* amorphous In-Ga-Zn oxide (In:Ga:Zn = 2:1:3), Zn atom (bonded to 4 O; 2.18 Å from the defect) at an O vacancy (charge +2; the missing O was bonded to 1 In, 1 Ga and 2 Zn; nearest metals Zn at 2.2 Å, Ga at 2.3 Å, Zn at 2.4 Å, In at 2.6 Å and Zn at 3.4 Å): r²SCAN (remark: not checked against measurements; a learned potential made the glass; without the cell's charged background, about 0.2 eV higher per unit of positive charge; with the core hole its sign may differ) Zn 1s binding energy shift in the initial-state approximation, relative to the Zn mean in the pristine film -0.34 eV, Zn 1s binding energy shift in the initial-state approximation, relative to the same atom without the defect 0.10 eV
* amorphous GaZnO_x (Ga/Zn = 1/1), Zn atom (bonded to 4 O; 3.03 Å from the defect) at interstitial H (charge +1; as a hydroxyl; nearest metals Ga at 2.3 Å, Ga at 2.3 Å, Zn at 2.4 Å, Ga at 2.7 Å and Zn at 3.0 Å): r²SCAN (remark: not checked against measurements; a learned potential made the glass; includes a lasting rearrangement of the glass; without the cell's charged background, about 0.2 eV higher per unit of positive charge; with the core hole its sign may differ) Zn 1s binding energy shift in the initial-state approximation, relative to the Zn mean in the pristine film 0.44 eV, Zn 1s binding energy shift in the initial-state approximation, relative to the same atom without the defect -0.04 eV
* amorphous In-Ga-Zn oxide (In:Ga:Zn = 1:3:6), Zn atom (bonded to 4 O; 2.50 Å from the defect) at interstitial H (charge +1; as a hydroxyl; nearest metals Zn at 2.3 Å, Zn at 2.4 Å, Zn at 2.5 Å, Zn at 2.6 Å and In at 2.8 Å): r²SCAN (remark: not checked against measurements; a learned potential made the glass; includes a lasting rearrangement of the glass; without the cell's charged background, about 0.2 eV higher per unit of positive charge; with the core hole its sign may differ) Zn 1s binding energy shift in the initial-state approximation, relative to the Zn mean in the pristine film 0.32 eV, Zn 1s binding energy shift in the initial-state approximation, relative to the same atom without the defect 0.17 eV
* amorphous GaZnO_x (Ga/Zn = 1/2), Zn atom (bonded to 4 O; 2.70 Å from the defect) at interstitial H (charge -1; as a hydroxyl; nearest metals Zn at 2.5 Å, Zn at 2.6 Å, Ga at 2.7 Å, Zn at 2.7 Å and Ga at 2.7 Å): r²SCAN (remark: not checked against measurements; a learned potential made the glass; metals trap two of the electrons, and in HSE06 such forms are almost never as stable as charge +1; includes a lasting rearrangement of the glass; without the cell's charged background, about 0.2 eV higher per unit of positive charge; with the core hole its sign may differ) Zn 1s binding energy shift in the initial-state approximation, relative to the Zn mean in the pristine film -0.11 eV, Zn 1s binding energy shift in the initial-state approximation, relative to the same atom without the defect 0.05 eV
* amorphous GaZnO_x (Ga/Zn = 2/1), Zn atom (bonded to 5 O; to 4 O without the defect; 3.20 Å from the defect) at interstitial H (charge -1; as H on metal; nearest metals Ga at 1.6 Å, Ga at 2.7 Å, Zn at 2.8 Å, Zn at 3.0 Å and Ga at 3.0 Å): r²SCAN (remark: not checked against measurements; a learned potential made the glass; usually not the lowest form at this charge; includes a lasting rearrangement of the glass; without the cell's charged background, about 0.2 eV higher per unit of positive charge; with the core hole its sign may differ) Zn 1s binding energy shift in the initial-state approximation, relative to the Zn mean in the pristine film -0.59 eV, Zn 1s binding energy shift in the initial-state approximation, relative to the same atom without the defect -0.84 eV
* amorphous InZnO_x (In/Zn = 1/2), Zn atom (bonded to 4 O; to 3 O without the defect; 3.69 Å from the defect) at an O vacancy holding one H (charge +1; as H on metal; the missing O was bonded to 2 In and 1 Zn; nearest metals Zn at 1.8 Å, In at 2.0 Å, In at 2.3 Å, In at 3.2 Å and Zn at 3.5 Å): r²SCAN (remark: not checked against measurements; a learned potential made the glass; without the cell's charged background, about 0.2 eV higher per unit of positive charge; with the core hole its sign may differ) Zn 1s binding energy shift in the initial-state approximation, relative to the Zn mean in the pristine film 0.57 eV, Zn 1s binding energy shift in the initial-state approximation, relative to the same atom without the defect -0.11 eV
* In-Ga-Zn oxide (amorphous, 5:1:6 metal atomic ratio), Zn atom (bonded to 4 O and 1 H; to 4 O without the defect; 1.79 Å from the defect) at interstitial H (charge -1; as H on metal; nearest metals Zn at 1.7 Å, Zn at 1.8 Å, Zn at 2.9 Å, Zn at 2.9 Å and In at 3.1 Å): r²SCAN (remark: not checked against measurements; a learned potential made the glass; usually not the lowest form at this charge; without the cell's charged background, about 0.2 eV higher per unit of positive charge; with the core hole its sign may differ) Zn 1s binding energy shift in the initial-state approximation, relative to the Zn mean in the pristine film 0.16 eV, Zn 1s binding energy shift in the initial-state approximation, relative to the same atom without the defect -0.23 eV
* amorphous GaZnO_x (Ga/Zn = 1/5), Zn atom (bonded to 4 O; 2.80 Å from the defect) at an O vacancy (charge +2; the missing O was bonded to 1 Ga and 3 Zn; nearest metals Zn at 2.2 Å, Zn at 2.4 Å, Zn at 2.8 Å, Ga at 2.9 Å and Ga at 3.1 Å): r²SCAN (remark: not checked against measurements; a learned potential made the glass; includes a lasting rearrangement of the glass; without the cell's charged background, about 0.2 eV higher per unit of positive charge; with the core hole its sign may differ) Zn 1s binding energy shift in the initial-state approximation, relative to the Zn mean in the pristine film 0.39 eV, Zn 1s binding energy shift in the initial-state approximation, relative to the same atom without the defect 0.23 eV
* amorphous In-Zn oxide (In:Zn = 1:3), Zn atom (neighbours O at 1.92, 2.02 and 2.03 Å; H at 1.64 Å; nearest metal Zn at 2.74 Å; 1.64 Å from the defect) at interstitial H (charge -1; as H on metal; nearest metals Zn at 1.6 Å, Zn at 1.7 Å, Zn at 2.7 Å, In at 2.9 Å and Zn at 3.2 Å): r²SCAN (remark: not checked against measurements; a learned potential made the glass; usually not the lowest form at this charge; includes a lasting rearrangement of the glass; without the cell's charged background, about 0.2 eV higher per unit of positive charge; with the core hole its sign may differ) Zn 1s binding energy shift in the initial-state approximation, relative to the Zn mean in the pristine film 0.50 eV, Zn 1s binding energy shift in the initial-state approximation, relative to the same atom without the defect 0.11 eV